| Crystal | Symmetry | System | Functional | Bader atomic charge of cadmium in the transition-state configuration [e] | Cd magnetic moment at the saddle point [μ_B] | Defect relaxation volume in the saddle-point configuration [Å3] | Shortest Cd-Ir interatomic distance at the saddle point [angstrom] |
|---|---|---|---|---|---|---|---|
| Ir | Fm-3m | Cd migration by the vacancy mechanism, on Ir's site, paired with a vacancy of Ir | DFT-r2SCAN | 0.61 | 0 | 2.3 | 2.70 |